crystal; space group; case; functional; remark; magnetization M [μB/atom]
Fe4STe3; P4mm; +1.5% biaxial strain in the (001) plane; rev-vdW-DF2; -; 0.51
Sc3CoPt2; P4/mmm; -1.5% biaxial strain in the (001) plane; OFR2; doubtful; 0.11
MnPtZn2; P4/mmm; under 2.5 GPa; optB88-vdW; -; 0.86
VPt2SSe5; P3m1; spins ferromagnetic; r2SCAN+rVV10; -; 0.14
V2OH2F2; C2/c; +3.6% shear strain between [010] and [001]; TASK; -; 0.57
Ce2Pb3Pt4Zn; P-4m2; -; PBEsol+SOC; -; 0.13
CoMoPt2; Pmm2; spiral magnetic structure, 90° turn angle; AM05; -; 0.00
CrCsO6S; P312; parallel spins; PBEsol; -; 0.11